Computed values

Compound & System & Theory & Remark & Anisotropic component (A∥ − A$_{iso}$)/2 of the ⁹¹Zr hyperfine tensor [MHz] \\
\hline
monoclinic ZrO$_{2}$ & (Ca$_\text{Zr}$–Ta$_\text{Zr}$) defect complex, charge 0, spin 1/2, about C1 symmetry, nucleus: Zr with 7 O at 2.04 to 2.27 Å, 2.13 Å from the atom with the most spin & PBEsol on HSE06 geometries & this charge is never the stable one; the isotropic part lacks core polarization & 0.31 \\